Calculated properties

Compound & Symmetry & Theory & Result \\
\hline
HfZrTaSe$_6$ & R3 & r2SCAN+D3(BJ) & ΔE$_f$ -1.32 eV atom⁻¹ \\
CoPtAgAl$_3$ & I4/mmm & DFT (LDA) & net spin moment 0.10 μB/atom \\